At the r²SCAN+U level, NiMn2Ti3(PO4)6 [R3] shows a square root of the per-axis mean-square displacement (MSD) of Ni at 0 K of 0.040 Å, a square root of the per-axis mean-square displacement (MSD) of Mn at 0 K of 0.049 Å, a square root of the per-axis mean-square displacement (MSD) of Ti at 0 K of 0.038 Å, a square root of the per-axis mean-square displacement (MSD) of P at 0 K of 0.039 Å and a square root of the per-axis mean-square displacement (MSD) of O at 0 K of 0.060 Å.
According to r²SCAN, Cs2RbF3 [I4/mmm] has a square root of the per-axis mean-square displacement (MSD) of Cs at 0 K of 0.048 Å, a square root of the per-axis mean-square displacement (MSD) of Rb at 0 K of 0.056 Å and a square root of the per-axis mean-square displacement (MSD) of F at 0 K of 0.081 Å.
At the r²SCAN level, LaRu4P12 [Im-3] shows a square root of the per-axis mean-square displacement (MSD) of La at 0 K of 0.037 Å, a square root of the per-axis mean-square displacement (MSD) of Ru at 0 K of 0.030 Å and a square root of the per-axis mean-square displacement (MSD) of P at 0 K of 0.043 Å.
According to r²SCAN, Ba3CaRhO6 [R-3c] has a square root of the per-axis mean-square displacement (MSD) of Ba at 0 K of 0.036 Å, a square root of the per-axis mean-square displacement (MSD) of Ca at 0 K of 0.045 Å, a square root of the per-axis mean-square displacement (MSD) of Rh at 0 K of 0.031 Å and a square root of the per-axis mean-square displacement (MSD) of O at 0 K of 0.059 Å.